Simulation summary

compound	symmetry	theory	remark	formation energy [eV per atom]
ordered Mg0.2Cd0.2Hg0.6S	No. 160	BLYP	-	-0.6
Zr2Ti2PbGa	I4mm	vdW-DF-C09	doubtful: it includes the strain energy of another functional's geometry	-0.3